Relaxed structures from a DFT study of the reaction C2H5* → C2H5(g) (desorption of a radical) at a surface As atom on otherwise clean InAs(001)-β2(2×4)

They can include metastable forms and reference structures, such as a clean host or a free molecule. Learned potentials proposed many of the starting structures, and made any amorphous part.

A slab (As56C2H29In44, net moment 1 μB), relaxed in r2SCAN+rVV10 with the first 56 atoms held:
131
Lattice="17.2042 0 0 0 17.2042 0 0 0 25" pbc="T T F"
H 0.987 0 6
H 3.314 0 6
H 7.615 0 6
H 9.589 0 6
H 11.916 0 6
H 16.217 0 6
H 3.314 4.301 6
H 5.288 4.301 6
H 7.615 4.301 6
H 11.916 4.301 6
H 13.89 4.301 6
H 16.217 4.301 6
H 0.987 8.602 6
H 3.314 8.602 6
H 7.615 8.602 6
H 9.589 8.602 6
H 11.916 8.602 6
H 16.217 8.602 6
H 3.314 12.903 6
H 5.288 12.903 6
H 7.615 12.903 6
H 11.916 12.903 6
H 13.89 12.903 6
H 16.217 12.903 6
As 2.15 0 6.994
As 6.452 0 6.994
As 10.753 0 6.994
As 15.054 0 6.994
As 2.15 4.301 6.994
As 6.452 4.301 6.994
As 10.753 4.301 6.994
As 15.054 4.301 6.994
As 2.15 8.602 6.994
As 6.452 8.602 6.994
As 10.753 8.602 6.994
As 15.054 8.602 6.994
As 2.15 12.903 6.994
As 6.452 12.903 6.994
As 10.753 12.903 6.994
As 15.054 12.903 6.994
In 2.15 2.15 8.514
In 6.452 2.15 8.514
In 10.753 2.15 8.514
In 15.054 2.15 8.514
In 2.15 6.452 8.514
In 6.452 6.452 8.514
In 10.753 6.452 8.514
In 15.054 6.452 8.514
In 2.15 10.753 8.514
In 6.452 10.753 8.514
In 10.753 10.753 8.514
In 15.054 10.753 8.514
In 2.15 15.054 8.514
In 6.452 15.054 8.514
In 10.753 15.054 8.514
In 15.054 15.054 8.514
As 12.897 2.104 9.966
As 4.324 2.18 10.025
As 0.049 2.252 9.963
As 8.621 2.269 10.026
As 8.622 6.34 10.024
As 4.325 6.424 10.029
As 12.896 10.712 9.966
As 4.322 10.793 10.022
As 8.624 10.828 10.033
As 0.049 10.855 9.964
As 8.619 14.947 10.021
As 4.325 15.035 10.028
As 12.97 6.442 10.145
As 17.193 6.414 10.128
As 12.972 15.046 10.133
As 17.193 15.019 10.129
In 8.699 0.006 11.346
In 4.369 8.612 11.447
In 8.74 8.568 11.39
In 4.38 0.006 11.468
In 16.973 0.126 11.473
In 16.951 8.725 11.466
In 13.332 0.072 11.555
In 13.122 4.161 11.618
In 4.425 4.298 11.631
In 13.275 8.689 11.577
In 13.17 12.783 11.588
In 4.425 12.914 11.629
In 17.117 4.228 11.695
In 8.712 4.321 11.731
In 17.125 12.832 11.694
In 8.679 12.891 11.691
As 2.092 0.017 12.844
As 6.571 0.01 12.846
As 2.08 8.622 12.829
As 6.562 8.636 12.824
As 10.946 17.165 12.784
As 10.949 8.538 12.871
As 2.242 4.298 13.203
As 10.892 4.28 13.238
As 2.245 12.916 13.203
As 10.887 12.903 13.208
As 15.174 0.913 13.263
As 15.112 3.415 13.25
As 6.537 4.285 13.313
As 15.161 9.514 13.257
As 15.115 12.017 13.254
As 6.531 12.923 13.313
In 2.899 1.993 14.339
In 10.231 1.959 14.284
In 2.836 6.623 14.315
In 2.874 10.603 14.322
In 10.238 10.592 14.288
In 2.895 15.23 14.321
In 10.184 15.204 14.314
In 6.402 6.684 14.551
In 6.509 10.54 14.629
In 6.565 1.899 14.669
In 10.943 6.588 14.708
In 6.551 15.31 14.652
As 8.633 7.506 15.864
As 8.678 1.24 16.233
As 4.413 7.37 16.236
As 4.441 9.851 16.241
As 8.626 9.95 16.217
As 4.458 15.964 16.245
As 4.466 1.244 16.254
As 8.647 15.961 16.252
H 8.364 5.814 17.678
C 8.492 6.898 17.744
H 7.563 7.319 18.133
H 10.609 6.835 18.206
C 9.689 7.274 18.598
H 9.822 8.355 18.638
H 9.554 6.914 19.621

A slab (As56C2H29In44, net moment 1 μB), relaxed in r2SCAN+rVV10 with the first 56 atoms held:
131
Lattice="17.2042 0 0 0 17.2042 0 0 0 25" pbc="T T F"
H 0.987 0 6
H 3.314 0 6
H 7.615 0 6
H 9.589 0 6
H 11.916 0 6
H 16.217 0 6
H 3.314 4.301 6
H 5.288 4.301 6
H 7.615 4.301 6
H 11.916 4.301 6
H 13.89 4.301 6
H 16.217 4.301 6
H 0.987 8.602 6
H 3.314 8.602 6
H 7.615 8.602 6
H 9.589 8.602 6
H 11.916 8.602 6
H 16.217 8.602 6
H 3.314 12.903 6
H 5.288 12.903 6
H 7.615 12.903 6
H 11.916 12.903 6
H 13.89 12.903 6
H 16.217 12.903 6
As 2.15 0 6.994
As 6.452 0 6.994
As 10.753 0 6.994
As 15.054 0 6.994
As 2.15 4.301 6.994
As 6.452 4.301 6.994
As 10.753 4.301 6.994
As 15.054 4.301 6.994
As 2.15 8.602 6.994
As 6.452 8.602 6.994
As 10.753 8.602 6.994
As 15.054 8.602 6.994
As 2.15 12.903 6.994
As 6.452 12.903 6.994
As 10.753 12.903 6.994
As 15.054 12.903 6.994
In 2.15 2.15 8.514
In 6.452 2.15 8.514
In 10.753 2.15 8.514
In 15.054 2.15 8.514
In 2.15 6.452 8.514
In 6.452 6.452 8.514
In 10.753 6.452 8.514
In 15.054 6.452 8.514
In 2.15 10.753 8.514
In 6.452 10.753 8.514
In 10.753 10.753 8.514
In 15.054 10.753 8.514
In 2.15 15.054 8.514
In 6.452 15.054 8.514
In 10.753 15.054 8.514
In 15.054 15.054 8.514
As 12.897 2.104 9.966
As 4.324 2.179 10.025
As 0.049 2.252 9.963
As 8.621 2.27 10.026
As 8.622 6.34 10.025
As 4.326 6.423 10.03
As 12.896 10.713 9.965
As 4.323 10.793 10.022
As 8.623 10.825 10.034
As 0.049 10.855 9.964
As 8.619 14.947 10.021
As 4.325 15.034 10.028
As 12.97 6.441 10.145
As 17.193 6.414 10.128
As 12.972 15.046 10.133
As 17.193 15.019 10.129
In 8.699 0.006 11.345
In 4.373 8.611 11.446
In 8.745 8.565 11.395
In 4.38 0.006 11.468
In 16.973 0.126 11.473
In 16.953 8.725 11.465
In 13.332 0.072 11.555
In 13.123 4.16 11.617
In 4.426 4.298 11.631
In 13.278 8.69 11.575
In 13.171 12.783 11.588
In 4.426 12.913 11.629
In 17.117 4.227 11.695
In 8.713 4.322 11.731
In 17.126 12.833 11.694
In 8.68 12.889 11.69
As 2.092 0.016 12.843
As 6.571 0.009 12.845
As 2.082 8.621 12.827
As 6.565 8.634 12.826
As 10.946 17.166 12.784
As 10.953 8.54 12.87
As 2.242 4.296 13.202
As 10.893 4.281 13.237
As 2.245 12.915 13.202
As 10.887 12.903 13.208
As 15.174 0.912 13.264
As 15.112 3.414 13.25
As 6.538 4.284 13.313
As 15.162 9.512 13.256
As 15.116 12.017 13.253
As 6.533 12.921 13.313
In 2.898 1.992 14.339
In 10.231 1.96 14.282
In 2.837 6.622 14.312
In 2.873 10.602 14.321
In 10.236 10.591 14.286
In 2.895 15.229 14.32
In 10.185 15.205 14.313
In 6.401 6.682 14.555
In 6.51 10.538 14.63
In 6.564 1.899 14.668
In 10.945 6.59 14.702
In 6.552 15.309 14.651
As 8.638 7.504 15.858
As 8.679 1.24 16.232
As 4.411 7.37 16.236
As 4.44 9.851 16.241
As 8.626 9.947 16.218
As 4.459 15.963 16.244
As 4.467 1.243 16.254
As 8.647 15.961 16.251
H 8.43 5.796 17.661
C 8.529 6.882 17.736
H 7.595 7.274 18.141
H 10.656 6.89 18.159
C 9.727 7.281 18.579
H 9.819 8.366 18.647
H 9.625 6.888 19.593
